Simulation summary

[r2SCAN] NaInN in P63/mmc: net moment = 0.00 μB per atom
[r2SCAN+rVV10] Ga5Al3F22 in P1: volume = 11.6 Å³ per atom
[r2SCAN] ordered Na₀.₈₇₅Li₀.₁₂₅ in #129: density = 0.98 g/cm³, energy above competing phases = 7 meV/atom, cohesive energy = 1.13 eV/atom, states at Fermi level = 0.43 per eV per atom
[r2SCAN+rVV10] K13Sc24S40 in Cm: volume = 21.7 Å³ per atom
[r2SCAN+rVV10] KCoGa₅(010) surface in #63, NSP calculation: surface energy = 0.41 J/m²
[r2SCAN] MgCuGa2 in Cmcm, (010) surface: work function = 3.78 eV
[r2SCAN] Ca₃Co₄Si₄ in #217: spin polarisation of the current, negative for the minority spin = 0.00 %, lowest plasma frequency of any direction = 2.25 eV, highest plasma frequency of any direction = 2.25 eV, resistivity times mean free path = 23.2 10⁻¹⁶ Ω m², resistivity times mean free path, along the best axis = 23.2 10⁻¹⁶ Ω m², resistivity times mean free path, along the worst axis = 23.2 10⁻¹⁶ Ω m²
[r2SCAN] CaAgAsO₄(110) surface in #62: surface energy = 0.69 J/m²
[r2SCAN] Hf₄Ta₄GeSi₈As₃SeS₃ in #8: bulk modulus = 141 GPa
[r2SCAN] CsSc₂ThTe₂(001) surface in #99: surface energy = 0.22 J/m²
[r2SCANh] ilmenite-type NiMnO3 in R-3: net moment = 0.20 μB per atom [measured: saturation moment per atom 0.14 μB (ilmenite, approximate, per formula unit)]
[RPBE] Ba₈SnO₆(001) surface in #139: adsorption energy of C by RPBE = 3.37 eV
[r2SCAN] Ca3PtO6 in R-3, (01-12) surface: work function = 4.39 eV
[HSE06] W₈O₂₅ in #81: calculated band gap = 3.50 eV
[r2SCAN] AgInSnSe₂S₂(110) surface in #74: surface energy = 0.38 J/m²
[r2SCAN+rVV10] Sb7Te in C2/m, (001) surface: work function = 4.59 eV
[r2SCAN] SrPt₂Si in #194: net moment = 0.00 μB per atom
[r2SCAN] Ta3Re3N in Fd-3m, (211) surface: surface energy = 2.82 J/m²
[band alignment in G0W0 (on r2SCAN's bands)] Pb₂MgCdTe₂O₁₂(0001) surface in #147: ionisation energy by G0W0 = 9.10 eV, electron affinity by G0W0 at the most stable face = 6.17 eV
[r2SCAN] Zr₃Ta₆C₈ in #162: net moment = 0.00 μB per atom
[r2SCAN+rVV10] GaV₅F₂₄ in #2: largest atomic moment = 0.73 μB, magnetisation = 0.00 T, lead of parallel spins over the best other order = -4 meV per magnetic atom
[r2SCAN] ScAl₇O₁₂ in #146: calculated band gap = 5.98 eV
[r2SCAN+rVV10] NaAlSiTeSe₂S in #1: energy of formation = -0.86 eV per atom
[r2SCAN] NaTeOF5 in P1: volume = 15.0 Å³ per atom
[r2SCAN] Ni₃ZnB in #221: volume = 10.7 Å³ per atom
[HSE06] Cu₂Zn₂Ge₃I₁₂ in #2: calculated least direct gap = 2.62 eV, calculated band gap with spin-orbit coupling = 2.37 eV
[the study of doping limits (r2SCAN, against HSE06's band edges)] AgCd₂AlTe₄ in #82: p-type doping limit above the valence-band top = 0.34 eV, n-type doping limit below the conduction-band bottom = 0.43 eV
[r2SCAN+rVV10] ZnH(OH) in #156, (101̄1) face: surface energy = 0.43 J/m²
[r2SCAN] Ca₂Pt₂O₇(331) surface in #227: surface energy = 1.45 J/m²
[r2SCAN] GaB₆ in #12: net moment = 0.00 μB per atom
[r2SCAN+rVV10, harmonic] LiCaAs in #194: lowest optical phonon at Γ (negative if imaginary) by r2SCAN = 77 cm⁻¹, highest phonon at Γ without the LO shift by r2SCAN = 442 cm⁻¹, lowest phonon among the waves that double the cell (negative if imaginary) by r2SCAN = -71 cm⁻¹, most imaginary phonon (negative, or 0 if there is none) by r2SCAN = -71 cm⁻¹, top of the phonon spectrum by r2SCAN = 465 cm⁻¹
[HSE06] IrVO₄ in #14: energy of formation = -1.67 eV per atom